Calculated properties

HSE06 gives Co_C in 3C-SiC [F-43m, cubic] (q = +2, S = 1/2, Co displaced into an interstitial-vacancy-like configuration) (remark: from a small supercell, whose images affect the defect strongly) a cobalt–carbon separation (2 closest C atoms neighbouring Co or its initial position) of 2.09 Å, a cobalt–silicon separation (2 closest Si atoms neighbouring Co or its initial position) of 2.14 Å, a cobalt–silicon separation (3rd closest Si atom neighbouring Co or its initial position) of 2.14 Å, a cobalt–carbon separation (3rd closest C atom neighbouring Co or its initial position) of 2.14 Å and a Co–Si distance (4th nearest Si among the neighbors of Co and of its original site) of 3.36 Å.